compound & symmetry & case & measured & functional & remark & result \\
\hline
Mn3Co4Al & I4/mmm & - & - & r2SCAN + SOC & - & cobalt orbital moment m$_{orb}$ for S ∥ c 0.021 μB; orbital moment of Co for a-axis magnetisation 0.020 μB \\
Ba2 Ga5 Ir2 & P4/mmm, tetragonal & 193Ir Mössbauer spectrum & - & r2SCAN meta-GGA & - & Ir quadrupole splitting 1.70 mm/s; EFG V$_{zz}$ (Ir) 11.0 ×10²¹ V/m²; (V$_{xx}$ − V$_{yy}$)/V$_{zz}$ at the Ir site 0.00 \\
SmIr3B2 & P6/mmm & 193Ir Mössbauer spectrum & - & r2SCAN meta-GGA & - & Ir quadrupole splitting 2.32 mm/s; EFG V$_{zz}$ (Ir) 14.5 ×10²¹ V/m²; (V$_{xx}$ − V$_{yy}$)/V$_{zz}$ at the Ir site 0.47 \\
Ag1 Nb3 O8 & Ibam, orthorhombic & - & - & GW (G0W0 from r2SCAN) & - & theoretical min. direct gap 3.47 eV; theoretical band gap in the presence of spin-orbit coupling 3.42 eV; theoretical E$_{g}$^dir (with SOC) 3.42 eV \\
tenorite (copper monoxide) & - & - & formation enthalpy -156.1 kJ/mol (from enthalpy of combustion of the metal) & B3LYP & - & E$_{form}$ -0.8 eV per atom \\
B2 Ir1 La2 N2 Rh1 & P$\bar{4}$m2, tetragonal & 193Ir Mössbauer spectrum & - & r2SCAN meta-GGA & - & Ir quadrupole splitting 8.56 mm/s; EFG V$_{zz}$ (Ir) 55.5 ×10²¹ V/m²; (V$_{xx}$ − V$_{yy}$)/V$_{zz}$ at the Ir site 0.00 \\
BaIn2As2 & P2/m & - & - & HSE06 + SOC & - & intrinsic σ/τ at 300 K 2e-06 ×10¹⁸ per Ω m s \\
Mn6FeCo & P4/mmm & - & - & r2SCAN + SOC & - & orbital moment of Fe for a-axis magnetisation 0.022 μB; orbital moment of Co for a-axis magnetisation 0.050 μB \\
Cu1 Ir1 Pt1 S4 & Imma, orthorhombic & - & - & r2SCAN meta-GGA & - & Ir NQCC (absolute value) 245 MHz; position of the highest-frequency peak in the iridium NQR spectrum 123 MHz \\
Ba1 Li1 P1 & P6$_{3}$/mmc, hexagonal & - & - & r2SCAN + SOC & - & S$_{undoped}$(600 K) with DOS scattering 171 μV/K; S$_{undoped}$(900 K) with DOS scattering 7 μV/K \\
Au1 Ge2 Ir1 La1 & P4/nmm, tetragonal & 193Ir Mössbauer spectrum & - & r2SCAN meta-GGA & - & Ir quadrupole splitting 0.24 mm/s; EFG V$_{zz}$ (Ir) 1.57 ×10²¹ V/m²; (V$_{xx}$ − V$_{yy}$)/V$_{zz}$ at the Ir site 0.00 \\
Ir2 Sc4 Si1 & R$\bar{3}$m, rhombohedral & - & - & r2SCAN meta-GGA & - & EFG V$_{zz}$ (Ir) -6.53 ×10²¹ V/m²; (V$_{xx}$ − V$_{yy}$)/V$_{zz}$ at the Ir site 0.00; Ir NQCC (absolute value) 129 MHz; position of the highest-frequency peak in the iridium NQR spectrum 64.4 MHz \\
C$_{12}$H$_{7}$CeN$_{2}$O$_{7}$ & Cc, monoclinic & - & - & r2SCAN+rVV10 & - & Ce 5d orbital occupancy per atom 1.1; band center ε_5d − E$_{VBM}$ of occupied Ce states -6.17 eV; Ce 4f orbital occupancy per atom 1.2; band center ε_4f − E$_{VBM}$ of occupied Ce states -0.35 eV; C 2p orbital occupancy per atom 2.2; band center ε_2p − E$_{VBM}$ of occupied C states -7.07 eV \\
copper(II) metavanadate (CuV$_{2}$O$_{6}$) & C2/c, monoclinic & 300 K & - & r2SCAN meta-GGA & - & phonon frequency at which cumulative κ$_{lat}$ reaches 90% of the total 689 cm-1 \\
Pt1 Sr4 & Cmce, orthorhombic & - & - & r2SCAN+rVV10 & - & EFG V$_{zz}$ (Pt) 4.25 ×10²¹ V/m²; (V$_{xx}$ − V$_{yy}$)/V$_{zz}$ at the Pt site 0.39 \\
Ba4 Bi2 O1 & I4mm, tetragonal & point defect La$_{Ba}$, 4b lattice site, (x, y, z) = (0, 0.5, 0.16), growth limit where this defect forms most easily & - & r2SCAN+rVV10 with HSE06 band edges & further charges may be stable & defect formation energy ΔH$_{D}$,q (q = +1, E$_{F}$ = E$_{V}$) -0.56 eV; defect formation energy ΔH$_{D}$,q (q = 0, E$_{F}$ = E$_{V}$) 0.50 eV \\